Calculated properties

- (101)-oriented alpha-cristobalite SiO$_{2}$ with 4.9 Q3 Si-OH surface sites per nm², band of the bend of OH bonded to Si (the highest in wavenumber of 3 such; one mode per cell) at the reacting site before the step Hf-O-H* + ZrCl4 → Hf-O-ZrCl3* + HCl (earlier: HfCl4 binds at O-H and loses Cl as HCl, then H2O replaces the grafted group's Cl with OH, releasing HCl (three times)), 1.6 nm² cell: r²SCAN+rVV10 (remark: not checked against measurements) infrared intensity (per cell, field normal to the surface) 44 km/mol
- silicon (001) (clean, 2x1 reconstruction), band of the Si-H stretch of SiH bonded to two Cl and Si (one mode per cell) at the reacting site after the step SiH2Cl2(g) → SiHCl2* + H* (at the two atoms of one dimer (bare Si and bare Si)), 2.4 nm² cell: DFT-PBEsol (remark: not checked against measurements; the product may have lower forms) infrared intensity (per cell, field normal to the surface) 0.2 km/mol